Computed values

Ti in P63/mmc, hexagonal, B_{i} diffusion, at the highest saddle for diffusion within the (001) plane, B next to 6 Ti by DFT (r2SCAN) -> shortest B-Ti interatomic distance 2.11 angstrom, distance from B to the nearest ideal Ti lattice site 1.44 angstrom, jump length of B 2.94 angstrom